First-principles data

compound & symmetry & system & method & remark & E$_{surf}$ [J/m2] \\
\hline
Ir$_{3}$Zn & Imm2, no. 44 & (100) slab, 6.8 Å film & DFT (PBEsol) & - & 2.94 \\
CuGeNO & Pmc21 & (010) surface, 13.5 Å film & HSE06 hybrid DFT & - & 1.41 \\
HfTaC$_{2}$ & P4/nmm, no. 129 & (100) slab, 6.4 Å film & r2SCAN meta-GGA & doubtful: it includes the strain energy of another functional's geometry & 3.65 \\
face-centered cubic elemental ruthenium & - & (110) slab, 4.0 Å film & EAM (force field) & - & 2.90 \\
KAg$_{2}$PSe$_{4}$ & I$\bar{4}$2m, no. 121 & (100) slab, 6.8 Å film & r2SCAN meta-GGA & - & 0.17 \\
Mg$_{6}$Pt$_{2}$Ag & P$\bar{3}$m1, no. 164 & (10$\bar{1}$1) slab, 10.8 Å film & r2SCAN meta-GGA & - & 0.90 \\
Al2GaP2As & Imm2 & (010) surface, 3.9 Å film & r2SCAN meta-GGA & - & 0.74 \\
Ca$_{5}$Mg$_{4}$Al & P4/mmm, no. 123 & (110) slab, 8.2 Å film & r2SCAN meta-GGA & - & 0.67 \\
Co$_{5}$Pd & P$\bar{3}$m1, no. 164 & (10$\bar{1}$0) slab, 6.6 Å film & HSE06 hybrid DFT & doubtful: it includes the strain energy of another functional's geometry & 1.67 \\
La$_{4}$InTe$_{3}$ & I4/mmm, no. 139 & (100) slab, 9.6 Å film & BLYP & doubtful: it includes the strain energy of another functional's geometry & 0.35 \\
Heusler Co2MnGa & Fm-3m & (110) surface, 6.0 Å film & DFT (PBEsol) & - & 2.45 \\
BaLaNO & R3m, no. 160 & (11$\bar{2}$0) slab, 11.3 Å film & r²SCAN+rVV10 & - & 1.04 \\